{"compound": "Al4TaZr", "space_group": "F-43m, no. 216", "method": "r2SCAN", "shortest Al–Al distance [angstrom]": 2.59, "nearest-neighbour bond length d(Ta–Al) [angstrom]": 3.04, "nearest-neighbour bond length d(Zr–Al) [angstrom]": 3.05}
{"compound": "Mn4GeSiC2", "space_group": "P-6m2, no. 187", "method": "r2SCAN", "nearest-neighbour bond length d(Mn–C) [angstrom]": 1.98, "nearest-neighbour bond length d(Mn–Si) [angstrom]": 2.51, "nearest-neighbour bond length d(Mn–Ge) [angstrom]": 2.58}
{"compound": "Au2CuF8", "space_group": "P2_1/c, no. 14", "method": "r2SCAN", "nearest-neighbour bond length d(Au–F) [angstrom]": 1.90, "nearest-neighbour bond length d(Cu–F) [angstrom]": 1.92}
{"compound": "TlK3Cs2I6", "space_group": "C2/m, no. 12", "method": "r2SCAN+rVV10", "nearest-neighbour bond length d(K–I) [angstrom]": 3.47, "nearest-neighbour bond length d(Tl–I) [angstrom]": 3.59, "nearest-neighbour bond length d(Cs–I) [angstrom]": 3.72}
{"compound": "Cs2Se5", "space_group": "C2/m", "method": "r2SCAN+rVV10", "shortest Se–Se distance [angstrom]": 2.35, "nearest-neighbour bond length d(Cs–Se) [angstrom]": 3.65}
{"compound": "CuLaPH", "space_group": "P4/nmm, no. 129", "method": "r2SCAN", "nearest-neighbour bond length d(Cu–P) [angstrom]": 2.41, "nearest-neighbour bond length d(La–H) [angstrom]": 2.48}
{"compound": "IrLaSiN", "space_group": "P4/nmm, no. 129", "method": "r2SCAN", "nearest-neighbour bond length d(Si–N) [angstrom]": 1.75, "nearest-neighbour bond length d(Ir–Si) [angstrom]": 2.37, "nearest-neighbour bond length d(La–N) [angstrom]": 2.43}
{"compound": "AcCe2Cs3Te6", "space_group": "C2/m, no. 12", "method": "r2SCAN+rVV10", "nearest-neighbour bond length d(Ce–Te) [angstrom]": 3.23, "nearest-neighbour bond length d(Ac–Te) [angstrom]": 3.33, "nearest-neighbour bond length d(Cs–Te) [angstrom]": 3.77}
{"compound": "MnGa2Se2S2", "space_group": "C2", "method": "r2SCAN", "nearest-neighbour bond length d(Ga–S) [angstrom]": 2.30, "nearest-neighbour bond length d(Ga–Se) [angstrom]": 2.40, "nearest-neighbour bond length d(Mn–S) [angstrom]": 2.42}
{"compound": "SnAuLaTe3", "space_group": "P2_1/m, no. 11", "method": "r2SCAN+rVV10", "nearest-neighbour bond length d(Au–Te) [angstrom]": 2.83, "nearest-neighbour bond length d(Sn–Te) [angstrom]": 3.03, "nearest-neighbour bond length d(La–Te) [angstrom]": 3.26}
{"compound": "Nb2BaTl2O7", "space_group": "C2/m, no. 12", "method": "r2SCAN+rVV10", "nearest-neighbour bond length d(Nb–O) [angstrom]": 1.85, "nearest-neighbour bond length d(Tl–O) [angstrom]": 2.59, "nearest-neighbour bond length d(Ba–O) [angstrom]": 2.81}
{"compound": "C6H2N14O4", "space_group": "P2_1/c, no. 14", "method": "r2SCAN+rVV10", "nearest-neighbour bond length d(H–N) [angstrom]": 1.02, "nearest-neighbour bond length d(O–N) [angstrom]": 1.22, "shortest N–N distance [angstrom]": 1.31, "nearest-neighbour bond length d(C–N) [angstrom]": 1.32}